Computed values

Sr3SbP (Pnma) was studied in r²SCAN+rVV10 (remark: without LO-TO splitting), where its highest zone-center phonon frequency equals 272 cm-1. Within r²SCAN+rVV10, ordered InSb0.75As0.25 (P-43m) (remark: without LO-TO splitting) is found to have a highest zone-center phonon frequency of 197 cm-1.